Computed values

a free-standing (101) film of 5 cation layers cut from tetragonal (P42/nmc) HfO2, indexed on a 3.6 × 3.6 × 5.2 Å cell, with 3 HCl taken up on each face per 45 Å² cell by r2SCAN+rVV10 (remark: not checked against measurements; it may have no barrier to the lower form; only metastable) -> mean bond length of Cl bound to 1 cation (at the surface) 2.49 Å, mean Bader charge of Cl bound to 1 cation (at the surface) -0.65 e, mean Bader charge of ClH bound to no cations (at the surface) -0.04 e, mean bond length of O bound to 3 cations (at the surface) 2.11 Å, mean Bader charge of O bound to 3 cations (at the surface) -1.31 e, mean bond length of O bound to 4 cations (at the surface) 2.24 Å
unsupported 8-cation-layer Hf₀.₅Zr₀.₅O₂ (-101) slab cleaved from the monoclinic P21/c phase, alternating planes of hafnium and zirconium, uptake of 3 HCl per 35 Å² cell on each face by r2SCAN+rVV10 (remark: not checked against measurements) -> mean bond length of Cl bound to 1 cation (at the surface) 2.51 Å, mean Bader charge of Cl bound to 1 cation (at the surface) -0.65 e, mean bond length of Cl bound to 2 cations (at the surface) 2.56 Å, mean Bader charge of Cl bound to 2 cations (at the surface) -0.66 e, mean bond length of O bound to 3 cations (at the surface) 2.07 Å, mean Bader charge of O bound to 3 cations (at the surface) -1.29 e